First-principles data

C on Si's site next to a vacancy of Si in 3C-SiC (F-43m) (in its lowest form at each charge) was studied in DFT-r2SCAN (remark: the spin is unsure; not checked against measurements), where its algebraically smallest eigenvalue of P_ij, the elastic dipole tensor, in the 0 charge state (positive if the crystal expands) equals -14.4 eV, its intermediate eigenvalue of the elastic dipole tensor in charge state 0 (positive for lattice expansion) equals -9.3 eV and its maximum eigenvalue of the elastic dipole tensor P_ij for q = 0 (positive = expansive) equals -4.4 eV.